* (011)-oriented orthorhombic titanium disilicide surface (space group No. 70), outer planes as cut: Si2/Si2/Ti2/Si2 at depths of 0.0/1.0/2.0/3.0 Å, axes: 4.8 × 8.3 × 8.5 Å: optB88-vdW//rev-vdW-DF2 (remark: not checked against measurements) work function 5.00 eV [experimental value: TiSi2 (Fddd): work function = 4 eV (approximate mid-value of reported values)]
* aqueous conversion of [MoO2(H2PO4)(OH)(H2O)2] (distorted octahedral, singlet, ligand bound by 1 phosphoryl O, protonated at phosphoryl O ×2) to [MoO2(H2PO4)(OH)(H2O)] (trigonal bipyramidal, singlet, ligand bound by 1 phosphoryl O, protonated at phosphoryl O ×2), balanced by liquid water; ligand, in any protonation state: phosphate: ωB97M-V/SMD//B3LYP-D4 with no outer waters (remark: not checked against measurements) standard Gibbs energy change at 25 °C 2.1 kJ/mol
* amorphous InGaZnO₄ with 6.9 OH groups/nm², Al atom (in C3H8AlO2; bonded to 2 O, and to 2 O of the surface) of the adsorbed product of the step O-AlMe(OiPr)* + H2O → O-Al(OH)(OiPr)* + CH4 (earlier: AlMe2(OiPr) monomer binds at O-H and loses Me as CH4), coverage 0.86 × 10¹⁴ cm⁻²: PBEsol ΔSCF on r²SCAN+rVV10 geometries (remark: not checked against measurements; one small patch, and a learned potential made the glass; the surface is metastable, as it has a lower form; the product may have lower forms) core-level Al 2p3/2 binding-energy shift (relative to Al bonded to O and 2 C in gaseous AlMe2(OiPr)) -0.95 eV
* Ga/Ta co-doped tetragonal Hf₀.₅Zr₀.₅O₂ (P42/nmc) with 3.12% Ga and 3.12% Ta on the cation sites, stress-free, Hf₁₅Zr₁₅GaTaO₆₄ SQS supercell, one configuration: r²SCAN (remark: the same calculation in r2SCAN+rVV10 missed its lab check) energy relative to the polar Pca21 phase 36.4 meV per formula unit
* H abstraction from adsorbed BHOC(CH₃)(CHC(CH₃)(O)), giving BOC(CH₃)(CHC(CH₃)(O))* + H*, on Mo(321): harmonic transition-state theory on r²SCAN+rVV10//rev-vdW-DF2 (remark: the same calculation in rev-vdW-DF2 missed its lab check on barriers) log10 of the forward rate constant in s⁻¹ (200 °C) 11.9, log10 of the forward rate constant in s⁻¹ (300 °C) 12.1, log10 of the forward rate constant in s⁻¹ (400 °C) 12.3, log10 of the backward rate constant in s⁻¹ (300 °C, per site at unit coverages) 9.7
* EtCOOH adsorbed on α-cristobalite SiO2(101) with 4.9 single silanols per nm², coverage 0.61 × 10¹⁴ cm⁻², molecular state: ωB97M-V//r²SCAN+rVV10 (remark: the same calculation in r2SCAN+rVV10 missed its lab check) adsorption energy (negative if bound) -0.96 eV
* isolated neutral Ne–Ti diatomic system, lowest-lying state found, measured from the free-atom dissociation limit: scalar-relativistic LDA (remark: not checked against measurements) interaction energy (1.5 Å apart) 4.264 eV, interaction energy (1.6 Å apart) 2.574 eV, interaction energy (1.8 Å apart) 0.927 eV, interaction energy (2 Å apart) 0.320 eV, interaction energy (2.2 Å apart) 0.073 eV, interaction energy (2.4 Å apart) -0.008 eV
* tetragonal copper dialuminide (space group No. 140), interstitial carbon (Cᵢ) diffusion: PBEsol on rescaled r²SCAN geometries (remark: not checked against measurements) migration barrier for diffusion along [001] (without zero-point energy) 0.73 eV, migration barrier for diffusion along [001] (with zero-point energy from r2SCAN) 0.69 eV
* amorphous TiO₂ with 4.1 OH/nm², reaction O-H* + HfCp(OMe)3 → O-Hf(C5H5)(OMe)2* + MeOH (HfCp(OMe)3 = (cyclopentadienyl)trimethoxohafnium), lateral cell area 1.46 nm², under 10 Pa of gas: transition-state theory on ωB97M-V//r²SCAN+rVV10 (remark: r2SCAN+rVV10 missed its lab check on sticking probabilities; one patch of a glass that a learned potential made; with estimated vibrations) log10 of the net rate per site in s⁻¹, ignoring competing reactions (150 °C) 3.9, log10 of the net rate per site in s⁻¹, ignoring competing reactions (250 °C) 4.1, log10 of the net rate per site in s⁻¹, ignoring competing reactions (350 °C) 4.1, log10 of the net rate per site in s⁻¹, ignoring competing reactions (450 °C) 4.0
* cubic copper (space group No. 225), Ni on Cu's site at the 1/2⟨110⟩ edge dislocation, b = 1/2⟨110⟩, line direction ⟨112⟩, slip plane (111), defect spacing of 8.7 Å along the line: RPBE on PBEsol geometries (remark: the same calculation in r2SCAN missed its lab check) binding energy to the dislocation (positive if they attract) 0.02 eV
* three-coordinated Si defect (2 × Si, 1 × O neighbors) near the interface of Si(001) with a SiO₂/HfO₂ stack, SiO₂ next to the Si, 0.5 Å into the Si from interface 4, the lower (001) face of Si against SiO2, total charge +1, reaction: Si-H + H in a bond of the channel → bare Si + H2: r²SCAN (remark: one path at one site in one model; only H's modes are counted; the same calculation in HSE06 missed its lab check) zero-point correction to the forward barrier (with hydrogen) -0.080 eV, zero-point correction to the forward barrier (with deuterium) -0.057 eV, zero-point correction to the reverse barrier (with hydrogen) -0.038 eV, zero-point correction to the reverse barrier (with deuterium) -0.027 eV, zero-point correction to the reaction energy (with hydrogen) -0.042 eV, zero-point correction to the reaction energy (with deuterium) -0.030 eV
* cubic rhodium aluminide (space group No. 221), free-standing 1.04 nm thick (100) film, thickness 7 atomic layers, two Al-terminated surfaces, T = 300 K, I ∥ [011]: r²SCAN (remark: not checked against measurements; the relaxation wasn't fully converged; magnetic here, unlike the bulk, perhaps spuriously; functionals differ widely on its moments) ballistic conductance per width (Fermi level shifted by -0.2 eV) 7.09 G₀/nm, ballistic conductance per width (Fermi level shifted by -0.1 eV) 8.08 G₀/nm, ballistic conductance per width (Fermi level shifted by +0.1 eV) 9.90 G₀/nm, ballistic conductance per width (Fermi level shifted by +0.2 eV) 10.8 G₀/nm
* CuAu-I ordered InGaAs₂, carbon substituting for arsenic, In and Ga in alternate (001) planes (the real alloy is mostly random), charge -1, atom: In with 1 C at 2.26 Å and 3 As at 2.66 to 2.69 Å, 2.3 Å from the defect: PBEsol ΔSCF on r²SCAN geometries (remark: such values missed their lab check, which had only other elements; one k-point can split like atoms by about 0.3 eV) core-level In 3d binding-energy shift (relative to the perfect crystal) -0.28 eV
* t-phase ZrO₂ (space group P42/nmc), on a (111) polar-phase template at +2% epitaxial strain, each phase in its own minimum-energy orientation: r²SCAN (remark: not checked against measurements) shortest edge of the pseudocubic cell 5.126 Å, middle edge of the pseudocubic cell 5.126 Å, longest edge of the pseudocubic cell 5.268 Å
* bare monoclinic HfO2(-111), C atom (in CHO2; bonded to H and 2 O) of reacted HCOOH (split into CHO2 (on Hf) and H (on O)), coverage 0.76 per nm²: PBEsol ΔSCF on r²SCAN+rVV10 geometries (remark: not checked against measurements; other products may be lower; less sure, as electrons probably drifted into a level that the hole pulls down) core-level C 1s binding-energy shift (relative to C bonded to H and 2 O in gaseous HCOOH) -1.66 eV
* Bi on S's site in free-standing monolayer 1T-HfS2: rev-vdW-DF2 (remark: not checked against measurements) formation energy when neutral (from solid Bi and α-S) 3.47 eV
* hydrogen at the Σ5 [001](310) symmetrical tilt grain boundary in fcc rhodium, interstitial site, solute coverage 1.09 atoms/nm²: r²SCAN + Landauer transport (remark: this method missed its lab check on pure metals' clean boundaries; may not be converged) specific resistance added to the clean boundary's 0.004 fΩ m², specific resistance 0.528 fΩ m², mean electron reflection probability 55.5 %, Landauer conductance per area 1.051 ×10¹⁵ S/m²
* second transition state (TS2) for breaking the Si-N bond of the Si3N4 model cluster Si(NH₂)₂F-NHSiH₃ with OH⁻(aq), 1 further explicit water, etchant at 1 mol/L, associative path; at this point: H transfer: ωB97M-V/SMD//B3LYP-D4 Si-N Wiberg bond order (bond to the leaving group) 0.43, intrinsic atomic orbital charge on the central Si 1.79 e, intrinsic atomic orbital charge on the leaving N -1.04 e
* InF₃ (011̄2), top In atom (originally bonded to 6 F) carrying 1 PMe3, simulation cell with a 1.17 nm² cross-section parallel to the surface: r²SCAN+rVV10 Bader charge of the In atom 2.00 e, total Bader charge of the ligands 0.42 e, outward displacement of the In atom 0.15 Å, length of the In atom's shortest bond to the surface 2.06 Å, number of the In atom's remaining bonds to the surface 5
* gas-phase electron-impact dissociative ionization ZrFCl₃ + e⁻ → Cl⁺ + ZrFCl₂ + 2e⁻: r²SCAN-D4//ωB97X-D3(BJ) (remark: not checked against measurements) thermochemical threshold energy at 0 K 18.02 eV
* polar orthorhombic (Pca21) Hf0.5Zr0.5O2 with Gd on 6.25% of the cation sites and compensating vacancies on 1.56% of the O sites, (111) film at +2% biaxial strain, one quasi-random Hf15Zr15Gd2O63 cell, uniform polarization reversal with the polar and spacer layers swapping roles: LDA (remark: not checked against measurements) energy of the reversed state relative to the start, with the dopants left in place 13.3 meV per formula unit, spontaneous polarization (half the charge switched along c) 44.9 μC/cm²
* beta-Si3N4 (space group P63/m), interstitial Fe, charge +1, 3 unpaired electrons, no free-carrier scattering, averaged over directions: PBEsol (partly with r²SCAN force constants) + T-matrix and Boltzmann transport (remark: the same calculation in r2SCAN missed its lab check on dopants that give free carriers; the defect's scattering is probably a little low; leaves out scattering by the defect's spin or reorientation; this method makes the pure crystal's conductivity far too high) lattice thermal conductivity at 300 K (1e17 defects/cm³) 163 W/(m K), lattice thermal conductivity at 300 K (1e18 defects/cm³) 161 W/(m K), lattice thermal conductivity at 300 K (1e19 defects/cm³) 150 W/(m K), lattice thermal conductivity at 300 K (1e20 defects/cm³) 115 W/(m K), lattice thermal conductivity at 300 K (1e21 defects/cm³) 49.8 W/(m K)
* gas-phase dissociation Cu(PH3)⁻ (in loosely held pieces) → Cu⁻ + PH3: ωB97M-V//ωB97X-D3(BJ) (remark: not checked against measurements) dissociation energy at 0 K 0.15 eV
* H/Si₀.₅Ge₀.₅(100)-(2×1) at a coverage of one H on each dimer atom, etch step (*Si)SiH3 + *Ge-H → *Si + *Ge + SiH4(g) (SiH4 leaving, with a neighbour's H; once the site has reacted with 2 H2), Si site with initial bond lengths Si–H 1.48, 1.48, 1.49 Å and Si–Si 2.35 Å, 2.35 Å bond cleaved, 1.22 nm² cell: HSE06-D3(BJ)//r²SCAN+rVV10 (remark: r2SCAN+rVV10 missed its lab check on desorption; may include the relief of strain in an etched pit; one random arrangement of the alloy) reaction energy (to the separated products) 1.64 eV, desorption energy of the gaseous product 0.36 eV